At the r2SCAN+rVV10 level, trigonal Sn2S3Te [P3m1, no. 156] shows a DOS near E_F (about ±0.2 eV) of 0.200 states/eV per atom.
According to hybrid DFT (HSE06), rhombohedral Pt2SiGe2 [R3m, no. 160] has a DOS near E_F (about ±0.2 eV) of 0.250 states/eV per atom.
At the DFT (r2SCAN) level, rhombohedral In3BSb4 [R-3m, no. 166] (P = 6 GPa) (remark: doubtful: it relaxed to a cell whose proportions differ from the given one's by over 8%) shows a DOS near E_F (about ±0.2 eV) of 0.455 states/eV per atom.
At the MGGAC level, tetragonal Fe4STe3 [P4mm, no. 99] shows a DOS near E_F (about ±0.2 eV) of 0.726 states/eV per atom, a spin polarization ratio near the Fermi energy of -0.25 % and a max. atomic spin moment m_s of 2.751 μ_B.
At the AM05 level, trigonal InGa3N2As2 [P3m1, no. 156] shows a DOS near E_F (about ±0.2 eV) of 0.073 states/eV per atom.
According to MGGAC, Mn2Ga2Si [P-3m1] (-3% biaxial strain in the (0001) plane, other dimensions held) has a DOS near E_F (about ±0.2 eV) of 0.410 states/eV per atom, a spin polarization ratio near the Fermi energy of -17.91 % and a max. atomic spin moment m_s of 2.358 μ_B.
According to PBEsol+SOC, hexagonal Fe6AlGe [P-6m2, no. 187] (magnetic ordering: ferromagnetic) has a DOS near E_F (about ±0.2 eV) of 0.716 states/eV per atom, a max. atomic spin moment m_s of 2.100 μ_B and a magnitude of the largest atomic orbital magnetic moment of 0.056 μ_B.
At the mBEEF level, tetragonal Ta4HfW5 [P4/mmm, no. 123] shows a DOS near E_F (about ±0.2 eV) of 0.813 states/eV per atom.
At the DFT (PBEsol) level, tetragonal MgLa2Li3Al4 [P-4m2, no. 115] shows a DOS near E_F (about ±0.2 eV) of 0.815 states/eV per atom.
According to PBEsol+SOC, tetragonal ScMnPd2 [P4/mmm, no. 123] has a DOS near E_F (about ±0.2 eV) of 0.581 states/eV per atom, a max. atomic spin moment m_s of 3.603 μ_B and a magnitude of the largest atomic orbital magnetic moment of 0.018 μ_B.
At the DFT (PBEsol) level, rhombohedral MgCuSSe [R3m, no. 160] shows a DOS near E_F (about ±0.2 eV) of 0.604 states/eV per atom.
According to DFT (LDA), ScMnPb [P4/nmm] has a DOS near E_F (about ±0.2 eV) of 0.711 states/eV per atom, a spin polarization ratio near the Fermi energy of -30.04 %, a Hill shear modulus of 35.33 GPa, a polycrystalline Young's modulus (Hill) of 94.46 GPa, an elastic constant C11 of 134.0 GPa and an elastic constant C12 of 89.91 GPa.
According to DFT (PBEsol), monoclinic Ti2Nb2C3 [C2/m, no. 12] has a DOS near E_F (about ±0.2 eV) of 0.377 states/eV per atom.
According to vdW-DF, orthorhombic B3N2As [Fmm2, no. 42] (lattice fixed to that of B3N2P) has a DOS near E_F (about ±0.2 eV) of 0.097 states/eV per atom.
At the vdW-DF-cx level, δ′-Ti2N [I41/amd] shows a DOS near E_F (about ±0.2 eV) of 0.427 states/eV per atom.
At the DFT (PBEsol) level, orthorhombic Ti3Nb3Ge4 [Amm2, no. 38] shows a DOS near E_F (about ±0.2 eV) of 0.407 states/eV per atom.
According to DFT (PBEsol), orthorhombic Fe2Co3Pt2Ni [Amm2, no. 38] has a DOS near E_F (about ±0.2 eV) of 0.947 states/eV per atom, a spin polarization ratio near the Fermi energy of -60.41 % and a max. atomic spin moment m_s of 2.697 μ_B.
At the hybrid DFT (HSE06) level, YPd2Ge2 [P4/nmm] shows a DOS near E_F (about ±0.2 eV) of 0.399 states/eV per atom.
At the DFT (r2SCAN) level, rhombohedral Mg2LuAu2Ga2 [R-3m, no. 166] shows a DOS near E_F (about ±0.2 eV) of 0.402 states/eV per atom.
At the vdW-DF3-opt1 level, orthorhombic Rb2WClI2Br3 [Fmm2, no. 42] (under uniaxial strain of +0.5% in the [100] direction) shows a DOS near E_F (about ±0.2 eV) of 1.204 states/eV per atom.
According to DFT (r2SCAN), cubic Ru2FeAl [Fm-3m, no. 225] (-1.6% (110) biaxial strain) (remark: not the ground state) has a DOS near E_F (about ±0.2 eV) of 0.665 states/eV per atom, a Fermi velocity averaged over the Fermi surface of 3.585 10⁵ m/s, a spin polarization ratio near the Fermi energy of 62.89 %, a max. atomic spin moment m_s of 3.002 μ_B, an orbital contribution to the magnetic moment of the most magnetic element of 0.063 μ_B and an energy difference ΔE with respect to the unstrained lattice of 10.46 meV atom⁻¹.
According to optB88-vdW, orthorhombic Mo4Ir2PtAg [Pmm2, no. 25] (+1.5% (001) biaxial strain) has a DOS near E_F (about ±0.2 eV) of 0.606 states/eV per atom.
According to DFT (LDA), trigonal HfTa2S2Se4 [P3m1, no. 156] has a DOS near E_F (about ±0.2 eV) of 0.635 states/eV per atom.
According to r2SCAN+rVV10, Mo3Al4 [I4/mmm] has a DOS near E_F (about ±0.2 eV) of 0.615 states/eV per atom.
At the DFT (LDA) level, monoclinic HgAsP [C2, no. 5] shows a DOS near E_F (about ±0.2 eV) of 0.312 states/eV per atom.
According to PBEsol+SOC, TiTaCo4Ag2 [P-4m2] has a DOS near E_F (about ±0.2 eV) of 0.624 states/eV per atom, a max. atomic spin moment m_s of 0.326 μ_B and a magnitude of the largest atomic orbital magnetic moment of 0.024 μ_B.
At the DFT (r2SCAN) level, WRu6 [Immm] shows a DOS near E_F (about ±0.2 eV) of 0.951 states/eV per atom.
According to DFT (PBEsol), hexagonal RhCu7 [P-6m2, no. 187] has a DOS near E_F (about ±0.2 eV) of 0.404 states/eV per atom.
According to PBEsol+SOC, gamma′-AlCo3 (-1.5% (001) biaxial strain) has a DOS near E_F (about ±0.2 eV) of 1.591 states/eV per atom, a max. atomic spin moment m_s of 1.325 μ_B and a magnitude of the largest atomic orbital magnetic moment of 0.081 μ_B.
According to DFT (r2SCAN), β′-TiNi2Al (+0.8% (001) biaxial strain) has a DOS near E_F (about ±0.2 eV) of 0.816 states/eV per atom, a Fermi velocity averaged over the Fermi surface of 3.135 10⁵ m/s, an energy difference ΔE with respect to the unstrained lattice of 1.037 meV atom⁻¹ and an average in-plane stress (tensile positive) of 1.720 GPa.
At the r2SCAN-L level, Cd3Sn2Se2Te3 [C2/m] shows a DOS near E_F (about ±0.2 eV) of 0.077 states/eV per atom.
At the PBEsol+SOC level, tetragonal Sc2SbO2 [I4/mmm, no. 139] shows a DOS near E_F (about ±0.2 eV) of 0.122 states/eV per atom.